Compound	Symmetry	Case	Functional	Bulk modulus [GPa]
tetragonal carbon diselenide	No. 136	P = 0.5 GPa	rVV10	11